Computed values

Formula & Symmetry & Method & Theoretical E_g [eV] \\
\hline
Tl₂TiF₆ & P3̄m1, trigonal & HSE06 & 5.12 \\